Crystal & System & Theory & Remark & lg θeq for molecular adsorption at 250 °C, with no reactions considered \\
\hline
methylated amorphous SiO2 as a model for SiOCH, with 2.8 Si–CH3 nm⁻² and 1.4 OH nm⁻² & diethyl disulfide adsorbed, cell footprint 1.45 nm², gas pressure set to 10 Pa & transition-state theory on ωB97M-V//r2SCAN+rVV10 & not checked against measurements; one patch of a glass that a learned potential made; the slab may have a lower form & -6.2 \\